First-principles data

InRhRuZr (F-43m, cubic)
functional: r2SCAN
perceptual lightness L*: 73
a* coordinate in CIELAB color space: 5
CIE b*: -1
CIELAB chroma: 6

MoSc₃Na₃O₈ (C2/m, monoclinic)
functional: r2SCAN+U
calculated VBM–CBM gap: 1.55 eV

Zr3MoCo8 (R3m)
functional: r2SCAN
molybdenum site moment: 1.19 Bohr magnetons

ordered RbHg₀.₅Zn₁.₅F₆ (P2₁/m, monoclinic)
functional: r2SCAN
NN Zn–F separation: 1.89 Å
NN Hg–F separation: 2.15 Å
NN Rb–F separation: 2.72 Å

CuMg₂Ge (P2₁/m, monoclinic)
functional: r2SCAN
unscreened plasma frequency: 5.06 eV
√⟨v_F²⟩: 7.60 ×10⁵ m/s
product of resistivity and mean free path: 15.9 ×10⁻¹⁶ Ω m²
lowest Drude plasma frequency: 3.43 eV
maximum Drude plasma frequency: 5.80 eV
ρλ product along the best axis: 12.9 ×10⁻¹⁶ Ω m²

MoVCr₂O₆ (R3, rhombohedral)
functional: r2SCAN+U
in-plane (ab) electron effective mass: 12 m0
conduction-band effective mass along c: 5.5 m0

MoW₂RbO₈ (P-3m1, trigonal)
functional: HSE06
calculated Eg (direct): 2.93 eV

UTlLiSe₃ (Cmcm, orthorhombic)
functional: r2SCAN+rVV10
m*_DOS (electrons): 5.0 m0
effective density of states for electrons at room temperature: 2.8e+20 cm⁻³
energy of the next same-spin conduction band above the lowest conduction band: 0.00 eV
effective mass of a hole (m*h): 4.5 m0
hole DOS effective mass: 3.7 m0
NV (300 K): 1.8e+20 cm⁻³